Computed values

ordered Cs0.5Rb2.5AuBr2 (space group C2/m, No. 12), -1.5% biaxial strain in (001), no Poisson relaxation by hybrid DFT (HSE06) => calculated VBM–CBM gap 3.75 eV
Cd3In2GaP3Se3 (space group Cm, No. 8), (010)-plane biaxial strain: -0.8% by DD-r²SCANH => calculated VBM–CBM gap 1.65 eV
Pd2CdCu3 (space group P4/mmm, No. 123) by HISS => calculated VBM–CBM gap 0.00 eV
CsNaCdS2 (space group I-4m2) by hybrid DFT (HSE06) => calculated VBM–CBM gap 2.79 eV
B8 magnesium telluride, shear strain of +4.5% between the [1-100] and [11-20] directions by DSH => calculated VBM–CBM gap 1.68 eV; vs experiment: unstrained MgTe (phase not stated): band gap = 3.6 eV
WNbSi (space group Pmmn) by SCAN => calculated VBM–CBM gap 0.00 eV
Pb2ZnO2Br2 (space group C2/m), on the lattice of Pb2ZnO2I2 by rVV10 => calculated VBM–CBM gap 2.31 eV
W3Nb (space group Pm-3n, No. 223) by hybrid DFT (HSE06) => calculated VBM–CBM gap 0.00 eV
CsAgH4N2 (space group Pm, No. 6) by HSE12 => calculated VBM–CBM gap 2.76 eV
Ge3Bi2Se2Te4 (space group R3m, No. 160) by HSE12s (remark: doubtful: the gap is so narrow that the bands may be crossed or inverted) => calculated VBM–CBM gap 0.12 eV
HfZrNiS4 (space group Cm, No. 8), (001)-plane biaxial strain: +2% by DFT (PBEsol) (remark: doubtful: the gap is so narrow that the bands may be crossed or inverted) => calculated VBM–CBM gap 0.04 eV
ordered CuIn0.5Ga0.5S2 (space group I-4, No. 82) by DSH => calculated VBM–CBM gap 2.31 eV